DFT results

formula, symmetry, functional, result
Sc2WRu5B2, P4/mbm, DFT-r2SCAN, n(B 2p) per atom summed over filled states 2.4; occupied B 2p band center relative to the Fermi level -3.91 eV
C24H24BN, I-42m, r2SCAN+rVV10, E(VB) − E(VB−1) 0.00 eV